[PET-OMAD-S (machine-learned potential)] tetragonal PbSi2Ge3 (space group I-4m2): compression modulus = 63 GPa
[PBE+D3(BJ)] monoclinic Hf2ZrS2Se4 (space group Cm), two-dimensional (2D) nanosheet, 1-layer-thick film: harmonic average of the effective mass of holes over crystal directions = 0.193 m_e